DFT results

## SrIn5Ga (P4/mmm)
r²SCAN results
reflectance (λ = 450 nm): 73 %
reflectance (λ = 550 nm): 74 %
reflectance (λ = 633 nm): 74 %
reflectance (λ = 650 nm): 74 %

## V6Mo5Ru (#71)
r²SCAN results
V/N: 14.1 Å³/atom

## Ca2RuRhGe2 (#115)
r²SCAN results
Ca 3d partial density of states at the Fermi level per eV per Ca atom: 0.51
Ru 4d partial density of states at the Fermi level per eV per Ru atom: 0.59
Rh 4d partial density of states at the Fermi level per eV per Rh atom: 0.33
Ge 4s partial density of states at the Fermi level per eV per Ge atom: 0.015
Ge 4p partial density of states at the Fermi level per eV per Ge atom: 0.33

## Au3In4 (#12)
r²SCAN results
real dielectric function ε_1(633 nm): -11
imaginary part of the dielectric constant at a wavelength of 633 nm: 25